Calculations on Hf2MoTl in Fm-3m with DFT-r2SCAN yield a ΔEf of 0.05 eV atom⁻¹.
Calculations on Ag8Hg3PtGe4Te8S8 in C2 with DFT-r2SCAN yield a ΔEf of -0.17 eV atom⁻¹.
With DFT-r2SCAN, we obtain for CaNi4Sb2 in I4/mcm a ΔEf of -0.38 eV atom⁻¹.
Calculations on NbAs in I4_1md, No. 109 with DFT-PBEsol yield a ΔEf of -0.76 eV atom⁻¹.